IrO2 in P4_2/mnm, interstitial chlorine atom, most stable site, Cl takes a site of O and pushes that atom out, Cl next to 3 Ir and 2 O, host O displaced off the lattice sites, Cl taken from HCl with release of H2 by DFT (r2SCAN) (remark: not checked against measurements) → solution energy (without zero-point energy) 7.12 eV, solution energy (with zero-point energy) 7.14 eV
uncovered (111) face of iridium, surface Ir atom (bonded to 9 Ir, and to C and W of the adsorbate; 0.2 Å above the adsorbate-free surface's top heavy atom; one of 2 alike) beside the adsorbed product of the step W(CO)6 → W(CO)5* + CO*, coverage 0.98 per nm² by r2SCAN ΔSCF on r2SCAN+rVV10 geometries (remark: its lab check passed, but had no case like this; the product may have lower forms) → core-level Ir 4f7/2 binding energy (from the Fermi level, calibrated to one measured line) 60.61 eV, core-level Ir 4f7/2 binding-energy shift (relative to the substrate's own line) -0.20 eV, initial-state part of the Ir 4f7/2 shift (relative to the substrate's own line) -0.38 eV, final-state (screening) part of the Ir 4f7/2 shift (relative to the substrate's own line) 0.18 eV
Si2H6* dissociation into SiH3SiH2* + H* on the Rh(211) surface at an acac coverage of 1.7 nm⁻², 1.78 nm² cell, acac: acetylacetonate by harmonic transition-state theory on r2SCAN+rVV10//rev-vdW-DF2 (remark: the same calculation in rev-vdW-DF2 missed its lab check on clean surfaces' barriers; it may split as it lands; only an estimate, as no saddle converged; the slab's lower magnetic state isn't used) → log10 of the forward rate constant in s⁻¹ (200 °C) -6.7, log10 of the forward rate constant in s⁻¹ (300 °C) -3.5, log10 of the forward rate constant in s⁻¹ (400 °C) -1.2
product complex of the gas-phase silylation Ta((CH3)3CN)(N(CH3)2)3 + SiH2Cl2 → Ta((CH3)3CN)(N(CH3)2)2(SiHCl2) + HN(CH3)2, singlet by ωB97X-D3(BJ) → H-N distance (bond that the reaction forms) 1.02 Å, H-N Mayer bond order (bond that the reaction forms) 0.93
hydroxylated α-cristobalite SiO2(101) with 4.9 single silanols per nm², reaction O-WCl4* + AlEt3 → O-WEtCl3* + AlEt2Cl (ligand swap with a co-reactant; following O-H* + WCl5 → O-WCl4* + HCl; the grafted W is bonded to one O and one OH of the surface), 1.63 nm² cell by transition-state theory on HSE06-D3(BJ)//r2SCAN+rVV10 (remark: not checked against measurements; a lower path may exist; the products lie above the transition state) → log10 of the rate constant of crossing the barrier in s⁻¹ (from the adsorbed state, 100 °C) 10.3, log10 of the rate constant of crossing the barrier in s⁻¹ (from the adsorbed state, 200 °C) 10.7, log10 of the rate constant of crossing the barrier in s⁻¹ (from the adsorbed state, 300 °C) 10.9, log10 of the rate constant of crossing the barrier in s⁻¹ (from the adsorbed state, 400 °C) 11.1
InF3(01-12) slab, reaction In* + en(g) → In(en)* (en = ethylenediamine) at a top In atom (originally bonded to 6 F), 1.17 nm² cell by ωB97M-V//r2SCAN+rVV10 (remark: not checked against measurements) → reaction energy of the ligand's uptake -2.40 eV
amorphous mixed oxide of indium, gallium and zinc in the atomic proportions 2:3:1, Ga atom (bonded to 5 O; 3.94 Å from the defect) at an O vacancy (charge +2; the missing O was bonded to 2 In, 1 Ga and 1 Zn; nearest metals In at 2.0 Å, Zn at 2.0 Å, In at 2.4 Å, Ga at 2.6 Å and Ga at 3.6 Å) by DFT (r2SCAN) (remark: such values missed their lab check; a learned potential made the glass) → quadrupole coupling C_Q of ⁷¹Ga -20.4 MHz, field-gradient asymmetry η 0.52
amorphous Ga-Zn oxide (Ga:Zn = 1:5), Zn atom (bonded to 5 O; 3.03 Å from the defect) at an O vacancy (charge +2; the missing O was bonded to 4 Zn; nearest metals Zn at 1.9 Å, Zn at 2.0 Å, Zn at 2.3 Å, Zn at 2.4 Å and Ga at 2.9 Å) by HSE06 on r2SCAN geometries (remark: such values missed their lab check; a learned potential made the glass) → quadrupole coupling C_Q of ⁶⁷Zn -20.6 MHz
free-standing ZrO2 slab (parent phase: tetragonal P42/nmc, orientation: (101), cation layers: 6), indexed on a 3.6 × 3.6 × 5.2 Å cell, 1×2 cell, bare, doped with 1 Si for Zr per 91 Å² cell, dopants in the outermost cation layer by LDA on r2SCAN+rVV10 geometries (remark: not checked against measurements) → solution energy (taking up α-cristobalite and giving off monoclinic ZrO2) 0.630 eV per Si, change on doping in the vacuum-level step (face near the dopants minus far face) 0.40 eV
TiSi in Pnma, substitutional potassium on the silicon site, rich limits set by the pure elements or spontaneous vacancies, ignoring other compounds by DFT (r2SCAN) (remark: not checked against measurements) → solution energy (Ti-rich, K from bulk K) 5.24 eV, solution energy (Si-rich, K from bulk K) 6.85 eV
AlRu in Pm-3m, Br bound to the Al vacancy, Br next to 8 Ru and 6 Al by DFT (r2SCAN) → vibrational energy ħω of Br in the fixed host (lowest of three modes) 21 meV, vibrational energy ħω of Br in the fixed host (middle of three modes) 21 meV, vibrational energy ħω of Br in the fixed host (highest of three modes) 21 meV
the 180° domain wall on (010) in polar orthorhombic (Pca21) ZrO2, with the tetragonal pattern reversed and the polar layers in register, which is locally Pbca, at +1% biaxial strain across the polar axis by LDA on r2SCAN+rVV10 geometries (remark: not checked against measurements) → wall energy -11.4 mJ/m²